Task: estimate the optB88-vdW//rev-vdW-DF2 result for surface decomposition of HCO* to CH* + O* on the Si termination of TaSi2(10-12) (remark: not checked against measurements; the surface itself rearranges).
Answer: ΔE_rxn (species adsorbed separately) -2.01 eV